We ran r2SCAN meta-GGA on LaVN<sub>3</sub> in C2/m and found that its shear modulus G is 58 GPa and its E-modulus is 151 GPa.

We ran r²SCAN+rVV10 on Y<sub>7</sub>Hg<sub>2</sub>Te<sub>2</sub> in Imm2 and found that its cell volume per atom is 28.7 Å³/atom.

When NaCd<sub>4</sub>As<sub>3</sub> in R-3m is calculated with r2SCAN meta-GGA, the calculated E<sub>gap</sub> is 0.00 eV.

We ran r²SCAN+rVV10 on Y4ZnTe3 in Cmmm and found that its incompressibility is 62 GPa.

When a (111) slab of Rb<sub>2</sub>HgAsI<sub>6</sub> in Fm-3m is calculated with r²SCAN+rVV10, the VBM depth below vacuum is 5.73 eV.

We ran r2SCAN meta-GGA on CdGeTeO<sub>6</sub> in P312 and found that its formation energy per atom is -1.44 eV/atom.

We ran ensemble Monte Carlo (on r²SCAN's valleys corrected by HSE06) on Cd2Sn2AsP3 in C2 and found that its drop in electron drift velocity from its peak to its value at twice the peak field is 30 %, its electron peak velocity v<sub>peak</sub> is 2.60 10⁷ cm/s, its field required for 90% of maximum electron velocity is 4.5 kV/cm, its electron mobility parallel to the electric field (Monte Carlo) is 8600 cm2/V·s, its electron peak-velocity field is 6.4 kV/cm and its average electron energy at 100 kV/cm is 0.891 eV.

We ran HSE06 hybrid DFT on LaMoN3 in C2/c and found that its formation energy per atom is -0.93 eV/atom.

When titanium triselenide in P2<sub>1</sub>/m is calculated with vdW-DF-cx, the formation energy per atom is -0.87 eV/atom.

When Dy<sub>3</sub>Cu<sub>3</sub>Sb<sub>4</sub> in I-43d is calculated with r2SCAN meta-GGA, the density ρ is 8.92 g/cc and the energy above the lowest-energy combination of other phases is -5 meV per atom.

When Mg<sub>3</sub>Nb<sub>2</sub>O<sub>8</sub> in C2/c is calculated with r²SCAN+U, the total magnetic moment per atom is 0.00 Bohr magnetons per atom.

When hollandite-type KMn<sub>6</sub>O<sub>12</sub> in I4/m is calculated with r2SCAN meta-GGA, the cell volume per atom is 10.8 Å³/atom.

When Rh<sub>2</sub>Sn<sub>3</sub>S<sub>3</sub> in R-3 is calculated with r²SCAN+rVV10, the density ρ is 6.62 g/cc, the energy above the lowest-energy combination of other phases is -48 meV per atom and the cohesive energy per atom is 4.56 eV/atom.

When TaGa<sub>2</sub> in Cmcm is calculated with r²SCAN, for the best-conducting or the mean polarisation (remark: above a zero of ε1 at 1.77 eV that is too damped to count), the first plasmon energy E<sub>p</sub> (best-conducting or mean polarisation) is 16.98 eV.

When a (010) slab of orthorhombic zinc monoantimonide in Pbca is calculated with r2SCAN meta-GGA, the surface energy is 0.42 J/m2.

When Heusler ScCu<sub>2</sub>Al is calculated with r2SCAN meta-GGA, the ω<sub>p</sub>,mid/ω<sub>p</sub>,max (principal values) is 1, the solar absorptivity of a planar surface is 45 %, the daylight transmittance at a film thickness of 10 nm is 39 %, the localized surface plasmon resonance quality factor −ε<sub>1</sub>/ε<sub>2</sub> at 800 nm is 0.209, the optical reflectance for 800 nm light is 61 % and the reflectivity difference ΔR between polarisations at λ = 800 nm is 0 points.

When a (133) slab of Li<sub>2</sub>Ba<sub>6</sub>Zn in Fmmm is calculated with DFT-LDA (remark: perhaps lowered by a distortion), the surface energy is 0.44 J/m2.

We ran r2SCAN meta-GGA on MgTi<sub>4</sub>N<sub>5</sub> in C2/m and found that its phonon-limited resistivity along the most conductive direction at 300 K is 32.79 μΩ cm, its resistivity anisotropy ρ<sub>max</sub>/ρ<sub>min</sub> is 1.35, its phonon-limited resistivity at 77 K from the Ziman formula (r2SCAN) is 2.93 μΩ cm, its phonon-limited temperature coefficient of resistivity α (r2SCAN, 300 K) is 0.442 % per K, its Drude relaxation time at 300 K (r2SCAN) is 5.8 fs and its Drude plasma frequency calculated with r2SCAN is 4.68 eV.

We ran r²SCAN, from the optical spectrum on YNiAl<sub>2</sub> in Cmcm and found that its Drude plasma energy ħω_p is 3.93 eV.

We ran r2SCAN meta-GGA on SrAcCrO4 in I4mm and found that its cell volume per atom is 13.8 Å³/atom.

When spinel NiRh<sub>2</sub>S<sub>4</sub> is calculated with r2SCAN meta-GGA, the density ρ is 5.75 g/cc, the energy above the lowest-energy combination of other phases is -3 meV per atom, the cohesive energy per atom is 4.50 eV/atom and the DOS at the Fermi level is 0.50 per eV per atom.

We ran r2SCAN meta-GGA on the (10-10) surface of ScFe3Si2 in P6/mmm and found that its surface energy is 2.17 J/m2.

When Nb<sub>5</sub>Ge<sub>3</sub>C in P6<sub>3</sub>/mcm is calculated with r²SCAN, intrinsic part, bands filled at 300 K, the unconventional spin Hall conductivity (r²SCAN, spin polarisation along the spin flow) is 6 ħ/e S/cm and the r2SCAN SHC is -218 ħ/e S/cm.

We ran isotropic Eliashberg theory in r²SCAN on Sc<sub>6</sub>SiS<sub>5</sub> in C2/m and found that its isotropic Eliashberg T<sub>c</sub> (r2SCAN, SOC-corrected where applicable) is 0.3 K.

We ran r2SCAN meta-GGA on alpha-magnesium sesquicarbide and found that its highest principal lattice thermal conductivity (LTC) at 300 K from an r2SCAN phonon BTE calculation is 33.24 W m-1 K-1 and its relative increase in r²SCAN κ<sub>lat</sub> at T = 300 K on removing phonon-isotope scattering is 5.2 %.

We ran r²SCAN+rVV10 with the gap of HSE06, with independent particles on BiInTa<sub>2</sub>O<sub>8</sub> in P2/c and found that its imaginary refractive index k of the film at 633 nm is 0.00 and its real part of the film's complex refractive index at 633 nm is 2.26.

When TiTa<sub>2</sub>Mo in F-43m is calculated with r2SCAN meta-GGA, the density ρ is 12.38 g/cc, the cohesive energy per atom is 6.55 eV/atom and the DOS at the Fermi level is 1.48 per eV per atom.

We ran Boltzmann equation in r²SCAN on LuRhO<sub>3</sub> perovskite and found that its mean ratio of phonon line width to phonon frequency at 300 K (DFT-BTE, r2SCAN) is 17.03 %.

When Ga<sub>4</sub>GeS<sub>4</sub> in Pa-3 is calculated with HSE06 hybrid DFT, the calculated minimum direct band gap is 2.87 eV.

When MnNi<sub>4</sub>Al<sub>3</sub> in Im-3m is calculated with r²SCAN, Reuss's bound at 300 K, the r2SCAN Reuss-averaged bulk modulus at 300 K is 160.9 GPa.

We ran Boltzmann equation in PET-MAD, on a structure that the potential relaxed and DFT didn't on zinc gallium telluride in I-4 (temperature: 300) and found that its off-diagonal fraction κ<sub>OD</sub>/κ<sub>L</sub> at 300 K (phonon Boltzmann transport, MLFF) is 0.62 %, its fractional four-phonon scattering rate Γ<sub>4</sub>/Γ<sub>tot</sub> of heat-carrying phonons at 300 K from the Boltzmann transport equation (BTE) using an ML interatomic potential is 6.4 %, its mean free path above which phonons carry half of the heat at 300 K (Boltzmann transport, machine-learned potential) is 103.3 nm, its lattice thermal conductivity κ<sub>a</sub> at 300 K (Boltzmann transport, ML potential) is 5.91 W m-1 K-1, its κ<sub>L</sub> along b at 300 K (BTE, MLIP) is 5.91 W m-1 K-1 and its c-axis lattice thermal conductivity at 300 K from the Boltzmann transport equation with a machine-learned potential is 6.99 W m-1 K-1.

We ran r²SCAN+rVV10 on LiBa<sub>2</sub>Pd in R3m and found that its shear modulus G is 7 GPa and its E-modulus is 17 GPa.